Calculated properties

Sb substituting for Sc in Sc4C3 [I-43d] (1 in 16) was studied in r2SCAN meta-GGA, where its a-axis lattice constant equals 7.246 Å, its average distance from the dopant site to its 3 nearest neighbors equals 2.194 Å and its volumetric strain based on volume per atom equals 1.727 %.
Au₅Sn [R32] was studied in vdW-DF3-opt2, where its DOS near EF (about ±0.4 eV) equals 0.290 states/eV per atom.
Within HSE12s, a neutral P vacancy in RhAgP2O8 [C2/m] (36-atom cell) is found to have a total spin moment per cell of 1 μB and a largest local spin magnetic moment μ_spin of 0.893 μB.
La₃RhAu [Cmcm] was studied in PET-MAD-S 1.6 (machine-learned potential), where its ΔEf equals -0.7 eV atom⁻¹.
The neutral F vacancy (site 1 of 2) in NbS₂F₂ [P1̄] (supercell size: 30 atoms) was studied in GGA-PBEsol, where its total spin moment per cell equals 1 μB and its largest local spin magnetic moment μ_spin equals 0.795 μB.
La₂Ru₃Ni [R3̄m] was studied in r2SCAN meta-GGA (remark: doubtful: the average over energy may be far from the value at the Fermi level itself, and can even change the other way), where its DOS near EF (about ±0.4 eV) equals 0.835 states/eV per atom.
Within vdW-DF3-opt2, Zr4TiIn3 [I4/mmm] is found to have a DOS near EF (about ±0.2 eV) of 0.982 states/eV per atom.
Within r2SCAN meta-GGA, an In dopant on a Hg site in ordered Hg₀.₅Zn₀.₅Se [I4̄2d] (1 in every 10 substituted) is found to have an energy of substitution of -0.3 eV.
Within HSE06 hybrid DFT, an Ir dopant on a Co site in SrCo₃Ge₂ [P6/mmm] (1 in every 18 substituted) is found to have a DOS near EF (about ±0.4 eV) of 0.321 states/eV per atom.
Ta₃VCr₇Al [P3m1] was studied in GAM, where its DOS near EF (about ±0.4 eV) equals 0.837 states/eV per atom.
the Sc₂RuIr (110) surface [Fm3̄m] (6.7 Å thick film) was studied in r2SCAN+SOC, where its workfunction equals 4.3 eV.
SrCuSb [P6₃/mmc] was studied in r2SCAN meta-GGA (remark: doubtful: the gap is so narrow that the bands may be crossed or inverted), where its theoretical min. direct gap equals 0.756 eV.